Task: estimate the r2SCAN result for the cubic Nb3Al2N (100) surface (space group P4_132).
Answer: γ_surf 2.49 J m-2

Task: estimate the r2SCAN result for LiPd7 (space group Fm-3m) (remark: the magnetic order is undecided).
Answer: net magnetic moment μ 0.20 μ_B/atom

Q: What does r2SCAN give for rhombohedral Li4Sc2O5 (space group R3m)?
A: The volume is 10.2 A^3/atom.

Task: estimate the r2SCAN result for the orthorhombic SrIr (010) surface (space group Cmcm).
Answer: γ_surf 0.52 J m-2

Task: estimate the HSE06+D3 result for CuZn2GaTe4 (space group I-42m).
Answer: volume 26.9 A^3/atom

Task: estimate the r2SCAN result for a helium interstitial defect (He_i) in Ti3P-type Nb3Si.
Answer: binding energy of an extra helium atom to the host lattice -3.33 eV, ΔV_rel(He_i) 5.1 Å^3 and Δμ_tot of the cell upon incorporation of a single He atom 0.00 μB

Task: estimate the r2SCAN+rVV10 result for trigonal Zr3Te2S4 (space group P-3m1).
Answer: volume 25.2 A^3/atom

Q: What does r2SCAN give for tetragonal ThRuSiN (space group P4/nmm)?
A: The theoretical density is 8.78 g/cm3, the cohesion energy is 6.66 eV atom⁻¹ and the total density of states (TDOS) at E_F is 0.353 per eV per atom.

Task: estimate the HSE06 result for monoclinic Cu2ZrSe3 (space group C2/m).
Answer: volume 21.5 A^3/atom

Q: What does r2SCAN give for trigonal Ta3Fe8Al (space group P3m1)?
A: The net magnetic moment μ is 1.31 μ_B/atom.

Task: estimate the r2SCAN result for Ag2ZrTeO6 (space group R-3).
Answer: net magnetic moment μ 0.00 μ_B/atom

Q: What does r2SCAN+rVV10 give for orthorhombic Rb2Ag2SnSe4 (space group C222)?
A: The net magnetic moment μ is 0.00 μ_B/atom.

Task: estimate the r2SCAN+rVV10 result for a neutral S vacancy in Sb2AsS2 (space group C2/m).
Answer: vacancy-induced change in total magnetic moment 0.00 μB

Q: What does r2SCAN give for trigonal Mg2VO3 (space group P-3m1)?
A: The site magnetic moment (max.) is 2.09 μB, the magnetization is 0.00 T and the E(lowest non-FM order) − E(FM) is -357 meV per magnetic atom.

Q: What does r2SCAN+rVV10 give for the tetragonal ordered Mg0.5Hg0.5Se (110) surface (space group I-42d)?
A: The ionization energy is 6.09 eV.

Task: estimate the r2SCAN result for the (11-23) surface of Hf2NiAl3 (space group R-3m) (no spin).
Answer: vacuum work function 4.10 eV